Computed values

## ferroelectric orthorhombic HfO2, pair made of substitutional carbon on the oxygen site and a vacant oxygen site, charge +3, spin 1/2, on the O site with 3 Hf at a mean 2.10 Å and the O site with 4 Hf at a mean 2.18 Å, about C1 symmetry, nucleus: Hf with 6 O at 2.03 to 2.22 Å and 1 C at 2.32 Å, 2.32 Å from the atom with the most spin
PBEsol on HSE06 geometries results
remark: the electron may be partly the host's own; the isotropic part lacks core polarization
isotropic ¹⁷⁷Hf hyperfine coupling a: -10.9 MHz
axial ¹⁷⁷Hf hyperfine coupling b (A∥ = a + 2b): 2.16 MHz